Al at the coincidence interface of Cu(111) with C-terminated 3C-SiC(-1-1-1), most stable site, one solute atom per 0.72 nm², matched at 13:9 surface cells, rotated by 13.9°, SiC strained by -1.4% and -1.4% by DFT-r2SCAN (remark: an idealized interface, with no sites tried inside the SiC) -> shortest Al-C distance from the solute 2.17 Å, shortest Al-Cu distance from the solute 2.45 Å, shortest Al-Si distance from the solute 2.68 Å, Bader charge of the Al solute 2.04 e, Voronoi volume of the Al solute 11.3 Å³